Simulation summary

Within r2SCAN meta-GGA, an O atom (bonded to 3 In and 1 Ga; 3.38 Å from the defect) at interstitial H (charge -1; as a hydroxyl; nearest metals In at 2.1 Å, In at 2.4 Å, In at 2.4 Å, In at 2.7 Å and In at 2.8 Å) in In-Ga-O in the amorphous phase (In:Ga at. ratio 2:1) (remark: such values missed their lab check; a learned potential made the glass; the structure isn't a minimum in HSE06; it may ionize in a larger cell; metals trap two of the electrons, and in HSE06 such forms are almost never as stable as charge +1) is found to have a quadrupole coupling C_Q of ¹⁷O of 2.64 MHz and a field-gradient asymmetry η of 0.69.

Within r2SCAN meta-GGA, an O atom (bonded to 3 In and 1 Zn; 3.12 Å from the defect) at an O vacancy holding two H (charge +2; as one H on metal and a hydroxyl; the missing O was bonded to 4 Zn; nearest metals Zn at 1.9 Å, Zn at 1.9 Å, Zn at 2.0 Å, Zn at 2.0 Å and Ga at 3.6 Å) in amorphous oxide with a metal composition of In:Ga:Zn = 5:1:6 (remark: such values missed their lab check; a learned potential made the glass; the sign means little, as η is near 1) is found to have a quadrupole coupling C_Q of ¹⁷O of 1.99 MHz and a field-gradient asymmetry η of 0.96.

Within HSE06 on r2SCAN geometries, an O atom (bonded to 4 Zn; 2.69 Å from the defect) at interstitial H (charge -1; as H on metal; nearest metals Zn at 1.6 Å, Zn at 1.9 Å, Zn at 2.1 Å, Zn at 3.0 Å and Zn at 3.1 Å) in In-Zn-O in the amorphous phase (In:Zn at. ratio 1:5) (remark: such values missed their lab check; a learned potential made the glass; usually not the lowest form at this charge) is found to have a quadrupole coupling C_Q of ¹⁷O of 2.34 MHz.

An O atom (bonded to 1 In and 2 Zn; to 1 In and 3 Zn without the defect; 3.08 Å from the defect) at an O vacancy (charge 0; the missing O was bonded to 2 In and 2 Zn; nearest metals In at 1.3 Å, Zn at 2.1 Å, In at 2.4 Å, Zn at 3.1 Å and Zn at 3.1 Å) in amorphous oxide with a metal composition of In:Ga:Zn = 2:1:3 was studied in LAK on r2SCAN geometries (remark: such values missed their lab check; a learned potential made the glass), where its quadrupole coupling C_Q of ¹⁷O equals 4.48 MHz.

Within LAK on r2SCAN geometries, an O atom (bonded to 3 In and 1 Zn; 3.11 Å from the defect) at an O vacancy with one H 2.8 Å away (charge -1; as H on metal; the missing O was bonded to 3 In; the metals nearest to the vacant site are In at 1.5 Å, In at 1.9 Å, In at 2.3 Å, In at 2.8 Å and In at 3.4 Å) in In-Zn-O in the amorphous phase (In:Zn at. ratio 5:1) (remark: such values missed their lab check; a learned potential made the glass; metals trap two of the electrons, and in HSE06 such forms are almost never as stable as charge +1) is found to have a quadrupole coupling C_Q of ¹⁷O of 4.81 MHz.

An O atom (bonded to 1 In and 2 Ga; 3.60 Å from the defect) at interstitial H (charge -1; as a hydroxyl; nearest metals Ga at 2.3 Å, Ga at 2.5 Å, In at 2.5 Å, Ga at 2.9 Å and In at 3.0 Å) in In-Ga-O in the amorphous phase (In:Ga at. ratio 1:2) was studied in HSE06 on r2SCAN geometries (remark: such values missed their lab check; a learned potential made the glass; metals trap two of the electrons, and in HSE06 such forms are almost never as stable as charge +1; includes a lasting rearrangement of the glass), where its quadrupole coupling C_Q of ¹⁷O equals 5.45 MHz.

Within r2SCAN meta-GGA, an O atom (bonded to 2 Ga and 1 Zn; 2.74 Å from the defect) at interstitial H (charge -1; as H on metal; nearest metals Ga at 1.6 Å, Ga at 2.3 Å, Ga at 2.5 Å, Ga at 2.7 Å and Ga at 3.0 Å) in amorphous In-Ga-Zn oxide (In:Ga:Zn = 2:3:1) (remark: such values missed their lab check; a learned potential made the glass; usually not the lowest form at this charge) is found to have a quadrupole coupling C_Q of ¹⁷O of 4.97 MHz and a field-gradient asymmetry η of 0.26.

An O atom (bonded to 3 Ga; 2.72 Å from the defect) at an O vacancy holding one H (charge +1; as H on metal; the missing O was bonded to 3 Ga; nearest metals Ga at 1.7 Å, Ga at 2.7 Å, Ga at 2.8 Å, Ga at 3.1 Å and Ga at 3.4 Å) in Ga-Zn-O in the amorphous phase (Ga:Zn at. ratio 5:1) was studied in HSE06 on r2SCAN geometries (remark: such values missed their lab check; a learned potential made the glass), where its quadrupole coupling C_Q of ¹⁷O equals 5.33 MHz.

An O atom (bonded to 1 In, 1 Ga and 1 Zn; 3.41 Å from the defect) at interstitial H (charge -1; as a hydroxyl; nearest metals Ga at 2.3 Å, Zn at 2.6 Å, In at 2.7 Å, Ga at 2.7 Å and Ga at 3.0 Å) in amorphous oxide with a metal composition of In:Ga:Zn = 3:2:1 was studied in LAK on r2SCAN geometries (remark: such values missed their lab check; a learned potential made the glass; it may ionize in a larger cell; metals trap two of the electrons, and in HSE06 such forms are almost never as stable as charge +1), where its quadrupole coupling C_Q of ¹⁷O equals 3.80 MHz.

Within HSE06 on r2SCAN geometries, an O atom (of a hydroxyl; neighbours Ga at 1.94 Å (which has 4 O), Zn at 2.04 Å (4 O), Zn at 2.10 Å (4 O); H at 0.983 Å; 0.98 Å from the defect) at interstitial H (charge -1; as a hydroxyl; nearest metals Ga at 2.3 Å, Zn at 2.4 Å, Zn at 2.6 Å, Zn at 2.7 Å and Zn at 3.0 Å) in Ga-Zn-O in the amorphous phase (Ga:Zn at. ratio 1:2) (remark: such values missed their lab check; a learned potential made the glass; metals trap two of the electrons, and in HSE06 such forms are almost never as stable as charge +1; includes a lasting rearrangement of the glass) is found to have a quadrupole coupling C_Q of ¹⁷O of -5.24 MHz and a field-gradient asymmetry η of 0.44.

Within HSE06 on r2SCAN geometries, an O atom (bonded to 1 In and 3 Zn; 3.86 Å from the defect) at interstitial H (charge +1; as a hydroxyl; nearest metals Zn at 2.4 Å, Zn at 2.4 Å, Zn at 2.5 Å, Zn at 2.6 Å and In at 2.6 Å) in In-Zn-O in the amorphous phase (In:Zn at. ratio 1:2) (remark: such values missed their lab check; a learned potential made the glass) is found to have a quadrupole coupling C_Q of ¹⁷O of -2.80 MHz.

An O atom (bonded to 1 In and 2 Ga; 2.84 Å from the defect) at an O vacancy with one H 2.1 Å away (charge -1; as H on metal; the missing O was bonded to 1 Ga and 3 Zn; the metals nearest to the vacant site are Ga at 1.5 Å, Zn at 1.7 Å, Zn at 1.8 Å, Zn at 2.0 Å and Zn at 3.3 Å) in amorphous oxide with a metal composition of In:Ga:Zn = 1:1:2 was studied in HSE06 on r2SCAN geometries (remark: such values missed their lab check; a learned potential made the glass; it may ionize in a larger cell; metals trap two of the electrons, and in HSE06 such forms are almost never as stable as charge +1), where its quadrupole coupling C_Q of ¹⁷O equals 5.93 MHz.

An O atom (bonded to 1 In, 1 Ga and 1 Zn; 3.81 Å from the defect) at interstitial H (charge +1; as a hydroxyl; nearest metals Ga at 2.5 Å, Zn at 2.6 Å, In at 3.0 Å, Zn at 3.0 Å and Zn at 3.1 Å) in amorphous In-Ga-Zn oxide (In:Ga:Zn = 1:3:6) was studied in HSE06 on r2SCAN geometries (remark: such values missed their lab check; a learned potential made the glass), where its quadrupole coupling C_Q of ¹⁷O equals 5.27 MHz.

Within r2SCAN with semicore states, an O atom (bonded to 1 Ga and 3 Zn at 1.91 to 2.08 Å) in amorphous Ga-Zn oxide (Ga:Zn = 1:5) (defect-free, quenched sample 6) (remark: such values missed their lab check; a learned potential made the glass) is found to have a quadrupole coupling C_Q of ¹⁷O of -3.34 MHz.

Within LAK on r2SCAN geometries, an O atom (bonded to 1 In, 2 Ga and 1 Zn at 1.90 to 2.39 Å) in amorphous oxide with a metal composition of In:Ga:Zn = 1:2:1 (defect-free, melt-quenched sample 6) (remark: such values missed their lab check; a learned potential made the glass) is found to have a quadrupole coupling C_Q of ¹⁷O of 2.30 MHz.

An O atom (bonded to 2 Ga; 3.20 Å from the defect) at an O vacancy holding two H (charge 0; as two H on metals; the missing O was bonded to 3 Ga; nearest metals Ga at 1.9 Å, Ga at 1.9 Å, Ga at 2.1 Å, Ga at 3.1 Å and Ga at 3.6 Å) in In-Ga-O in the amorphous phase (In:Ga at. ratio 1:5) was studied in r2SCAN meta-GGA (remark: such values missed their lab check; a learned potential made the glass), where its quadrupole coupling C_Q of ¹⁷O equals 5.75 MHz and its field-gradient asymmetry η equals 0.35.

An O atom (bonded to 3 Ga; 3.79 Å from the defect) at interstitial H (charge +1; as a hydroxyl; nearest metals Ga at 2.4 Å, Ga at 2.4 Å, Ga at 2.7 Å, In at 3.1 Å and Ga at 3.1 Å) in amorphous oxide with a metal composition of In:Ga:Zn = 1:4:1 was studied in LAK on r2SCAN geometries (remark: such values missed their lab check; a learned potential made the glass), where its quadrupole coupling C_Q of ¹⁷O equals 3.45 MHz.

Within LAK on r2SCAN geometries, an O atom (bonded to 2 Ga and 1 Zn at 1.85 to 2.00 Å) in Ga-Zn-O in the amorphous phase (Ga:Zn at. ratio 1:1) (defect-free, melt-quenched sample 8) (remark: such values missed their lab check; a learned potential made the glass) is found to have a quadrupole coupling C_Q of ¹⁷O of 5.01 MHz.

An O atom (bonded to 2 In and 1 Ga; 3.30 Å from the defect) (the lower in coupling of 2 such) at an O vacancy (charge 0; the missing O was bonded to 2 In and 1 Ga; nearest metals In at 1.5 Å, Ga at 1.7 Å, Zn at 2.5 Å, In at 2.7 Å and Ga at 3.0 Å) in low-density amorphous structure of InGaZnO₄ at 4.75 grams per cubic centimetre was studied in LAK on r2SCAN geometries (remark: such values missed their lab check; a learned potential made the glass; includes a lasting rearrangement of the glass), where its quadrupole coupling C_Q of ¹⁷O equals 4.06 MHz.

Within r2SCAN meta-GGA, an O atom (bonded to 4 In; 3.11 Å from the defect) at an O vacancy holding one H (charge +1; as H on metal; the missing O was bonded to 3 In; nearest metals In at 2.1 Å, In at 2.2 Å, In at 2.9 Å, In at 3.7 Å and In at 3.7 Å) in amorphous In-Ga-Zn oxide (In:Ga:Zn = 4:1:1) (remark: such values missed their lab check; a learned potential made the glass) is found to have a quadrupole coupling C_Q of ¹⁷O of 2.40 MHz and a field-gradient asymmetry η of 0.64.

Within HSE06 on r2SCAN geometries, an O atom (bonded to 2 In and 2 Zn; 2.71 Å from the defect) at interstitial H (charge -1; as H on metal; nearest metals Zn at 1.6 Å, Zn at 1.6 Å, In at 2.9 Å, In at 2.9 Å and In at 3.2 Å) in In-Zn-O in the amorphous phase (In:Zn at. ratio 1:1) (remark: such values missed their lab check; a learned potential made the glass; usually not the lowest form at this charge; includes a lasting rearrangement of the glass) is found to have a quadrupole coupling C_Q of ¹⁷O of 1.28 MHz.

An O atom (bonded to 3 Ga; 2.59 Å from the defect) at an O vacancy holding one H (charge -1; as H on metal; the missing O was bonded to 3 Ga; nearest metals Ga at 1.5 Å, Ga at 1.8 Å, Ga at 2.2 Å, Ga at 3.3 Å and Ga at 3.4 Å) in Ga₂O₃ in the amorphous phase was studied in r2SCAN meta-GGA (remark: such values missed their lab check; a learned potential made the glass; metals trap two of the electrons), where its quadrupole coupling C_Q of ¹⁷O equals 5.70 MHz and its field-gradient asymmetry η equals 0.04.

An O atom (bonded to 3 In and 1 Zn; to 4 In and 1 Zn without the defect; 3.55 Å from the defect) at interstitial H (charge +1; as a hydroxyl; nearest metals In at 2.6 Å, In at 2.6 Å, In at 2.7 Å, In at 2.7 Å and In at 2.8 Å) in amorphous In-Ga-Zn oxide (In:Ga:Zn = 5:1:3) was studied in r2SCAN meta-GGA (remark: such values missed their lab check; a learned potential made the glass), where its quadrupole coupling C_Q of ¹⁷O equals 3.01 MHz and its field-gradient asymmetry η equals 0.43.

Within LAK on r2SCAN geometries, an O atom (bonded to 3 In at 2.08 to 2.17 Å) in amorphous In2O3 (defect-free, quenched sample 7) (remark: such values missed their lab check; a learned potential made the glass) is found to have a quadrupole coupling C_Q of ¹⁷O of 4.93 MHz.

An O atom (bonded to 1 In, 1 Ga and 2 Zn; 3.38 Å from the defect) at an O vacancy (charge +2; the missing O was bonded to 2 In and 1 Ga; nearest metals Ga at 2.0 Å, In at 2.4 Å, In at 2.4 Å, Zn at 3.1 Å and Ga at 3.3 Å) in amorphous oxide with a metal composition of In:Ga:Zn = 2:1:2 was studied in LAK on r2SCAN geometries (remark: such values missed their lab check; a learned potential made the glass), where its quadrupole coupling C_Q of ¹⁷O equals 2.82 MHz.

An O atom (bonded to 3 In; 3.71 Å from the defect) at an O vacancy with one H 2.2 Å away (charge -1; as H on metal; the missing O was bonded to 4 In; the metals nearest to the vacant site are In at 1.8 Å, In at 2.0 Å, In at 2.4 Å, In at 2.6 Å and In at 3.7 Å) in amorphous In-Ga-Zn oxide (In:Ga:Zn = 3:1:1) was studied in r2SCAN meta-GGA (remark: such values missed their lab check; a learned potential made the glass; it may ionize in a larger cell; metals trap two of the electrons, and in HSE06 such forms are almost never as stable as charge +1), where its quadrupole coupling C_Q of ¹⁷O equals 5.23 MHz and its field-gradient asymmetry η equals 0.60.

Within LAK on r2SCAN geometries, an O atom (bonded to 1 In and 2 Zn; 3.13 Å from the defect) at interstitial H (charge -1; as H on metal; nearest metals Zn at 1.8 Å, In at 2.0 Å, Zn at 2.0 Å, Ga at 3.1 Å and Zn at 3.6 Å) in amorphous oxide with a metal composition of In:Ga:Zn = 1:3:2 (remark: such values missed their lab check; a learned potential made the glass; usually not the lowest form at this charge; includes a lasting rearrangement of the glass) is found to have a quadrupole coupling C_Q of ¹⁷O of 5.71 MHz.

An O atom (bonded to 4 Zn at 1.96 to 2.05 Å) in In-Zn-O in the amorphous phase (In:Zn at. ratio 1:3) (defect-free, melt-quenched sample 5) was studied in LAK on r2SCAN geometries (remark: such values missed their lab check; a learned potential made the glass), where its quadrupole coupling C_Q of ¹⁷O equals -1.41 MHz.

Within r2SCAN meta-GGA, an O atom (bonded to 4 In; to 5 In without the defect; 3.68 Å from the defect) at an O vacancy holding one H (charge -1; as H on metal; the missing O was bonded to 3 In and 1 Ga; nearest metals Ga at 1.9 Å, In at 2.4 Å, In at 2.6 Å, In at 2.7 Å and In at 3.1 Å) in amorphous In-Ga oxide (In:Ga = 1:1) (remark: such values missed their lab check; a learned potential made the glass; it may ionize in a larger cell; metals trap two of the electrons, and in HSE06 such forms are almost never as stable as charge +1; includes a lasting rearrangement of the glass) is found to have a quadrupole coupling C_Q of ¹⁷O of 1.72 MHz and a field-gradient asymmetry η of 0.65.

Within r2SCAN meta-GGA, an O atom (bonded to 3 Ga; 3.72 Å from the defect) at interstitial H (charge -1; as a hydroxyl; nearest metals Ga at 2.5 Å, Zn at 2.5 Å, Ga at 2.5 Å, Ga at 2.7 Å and Ga at 2.8 Å) in Ga-Zn-O in the amorphous phase (Ga:Zn at. ratio 2:1) (remark: such values missed their lab check; a learned potential made the glass; metals trap two of the electrons) is found to have a quadrupole coupling C_Q of ¹⁷O of 6.16 MHz and a field-gradient asymmetry η of 0.29.

Within HSE06 on r2SCAN geometries, an O atom (bonded to 3 In and 1 Zn; 3.79 Å from the defect) at interstitial H (charge -1; as H on metal; nearest metals In at 1.8 Å, In at 1.9 Å, In at 3.0 Å, In at 3.4 Å and Zn at 3.7 Å) in In-Zn-O in the amorphous phase (In:Zn at. ratio 2:1) (remark: such values missed their lab check; a learned potential made the glass; usually not the lowest form at this charge; includes a lasting rearrangement of the glass) is found to have a quadrupole coupling C_Q of ¹⁷O of 2.19 MHz.